{"formula": "bixbyite In2O3", "case": "nearest-neighbor Va_{In}–N_{O} pair, at the In site with 6 O neighbors (average distance 2.19 Å), spin moment 1 μB in the +3 charge state and 0 μB in the +2 charge state", "xc": "DFT (r2SCAN)", "remark": "it has rearranged away from the named sites; one charge is never the lowest (negative U); the same atoms are lower as another defect; one charge would lose its carrier to a band; from an extrapolated curve; such barriers missed their lab check, and real ones can be far lower", "Marcus electron-capture barrier, q = +3 [eV]": 0.89}